Simulation summary

Task: estimate the PBEsol result for Al2 Te4 Zn1 (space group P-42m) (remark: without LO-TO splitting).
Answer: ω_max(Γ) 352 1/cm

Q: What does r2SCAN give for B3 V2 (space group Cmcm) (-2% biaxial strain in the (001) plane) (remark: without LO-TO splitting)?
A: The ω_max(Γ) is 990 1/cm.

Task: estimate the r2SCAN result for Au1 In1 Pd1 (space group Imma) (remark: without LO-TO splitting).
Answer: ω_max(Γ) 213 1/cm

Q: What does r²SCAN+D3(BJ) give for CB4Cl6O (space group R3m) (at 1.5 GPa) (remark: without LO-TO splitting)?
A: The ω_max(Γ) is 2207 1/cm.